Calculated properties

With rev-vdW-DF2, we obtain for the band of the Si-O stretch of OH bonded to Si (mixed with the motion of the slab's own bonds; bend of OH bonded to Si; the higher in wavenumber of 2 such; one mode per cell) at the reacting site after the step O-H* + SiPh(OMe)3 → O-SiPh(OMe)2* + MeOH on alpha-cristobalite SiO₂ (101) surface carrying 4.9 × 10¹⁴ single silanols/cm² (1.6 nm² surface cell) (remark: the product may have lower forms) a bond length averaged over the stretching bonds of 1.619 angstrom.

Calculations on the band of the C-H stretch of CH2 bonded to C and N (the higher in wavenumber of 2 such; 2 modes per cell) at the reacting site after the step N-H* + Hf(NEtMe)4 → N-Hf(NEtMe)3* + HNEtMe on (0001) face of beta-Si₃N₄ carrying 6.0 NH₂ sites and 6.0 NH sites per nm² (1.5 nm² surface cell) with rev-vdW-DF2 (remark: the product may have lower forms) yield a bond length averaged over the stretching bonds of 1.103 angstrom.